Calculations on a (010)-oriented surface of Fe₂P₂O₇ (C2/m) (d_slab = 4.0 Å) with HLE16 yield a largest atomic spin magnetic moment of 3.577 Bohr magnetons. Calculations on a (100)-oriented surface of FeCo₅Ni₂ (I4/mmm) (d_slab = 5.2 Å) with HSE06 yield a largest atomic spin magnetic moment of 3.367 Bohr magnetons. Calculations on double perovskite Sc₂MnNiO₆ with PBEsol+U (remark: not the ground state) yield a largest atomic spin magnetic moment of 2.994 Bohr magnetons. Calculations on a neutral Fr-site vacancy (6-fold site) in Fr₄IrO₄ (C2/m) (supercell of 36 atoms) with r2SCAN (remark: not the ground state) yield a largest atomic spin magnetic moment of 1.570 Bohr magnetons. Calculations on InNiO3 (R3c) with HSE06 yield a largest atomic spin magnetic moment of 1.207 Bohr magnetons. Calculations on YMn₂O₆ (P3̄1m) with HSE06 yield a largest atomic spin magnetic moment of 2.682 Bohr magnetons. Calculations on TiCoPtAl (R3m) with SOGGA11 yield a largest atomic spin magnetic moment of 1.253 Bohr magnetons. With r2SCAN, we obtain for a Na substitutional on Ba (site 2 of 2) in Ba₃HfSn₂O₉ (P3̄m1) (1-in-9 replacement) a largest atomic spin magnetic moment of 0.048 Bohr magnetons. Calculations on a (112̄0)-oriented surface of RaRhF₆ (R3̄m) (d_slab = 11.4 Å) with r2SCAN yield a largest atomic spin magnetic moment of 0.650 Bohr magnetons. With OFR2, we obtain for uraninite (UO₂) a largest atomic spin magnetic moment of 1.956 Bohr magnetons. Measurements on it find an ordered moment of 1.82 μB (for U, neutron diffraction). With LDA, we obtain for NiCl2 (P63mc) a largest atomic spin magnetic moment of 1.407 Bohr magnetons and an orientationally averaged effective hole mass (harmonic average) of 1.141 m_e. Measurements on NiCl2 (CdCl2 type, R-3m) find an ordered moment of 2.11 μB (for Ni). Calculations on a freestanding sheet of VCl₃ (C2/m) (number of layers: 1) with HSE06+D3(BJ) yield a largest atomic spin magnetic moment of 1.845 Bohr magnetons. Calculations on RaMnTeO₆ (P312) with r2SCAN yield a largest atomic spin magnetic moment of 2.646 Bohr magnetons. Calculations on LiMnSb (P4/nmm) with PBEsol+SOC yield a largest atomic spin magnetic moment of 3.887 Bohr magnetons and a maximum on-site orbital magnetic moment (absolute value) of 0.040 Bohr magnetons. Calculations on MnBiS2Br (C2/m) with r2SCAN+rVV10 (remark: not the ground state) yield a largest atomic spin magnetic moment of 4.521 Bohr magnetons. With r2SCAN, we obtain for a neutral Rb-site vacancy (9-fold site) in Rb₂PdSSe (Cmc2₁) (supercell of 30 atoms) a largest atomic spin magnetic moment of 0.112 Bohr magnetons.